Computed values

1. BaCaCeO4 [Pmc21]: r²SCAN density 5.46 g/cm3, cohesive energy 6.06 eV atom⁻¹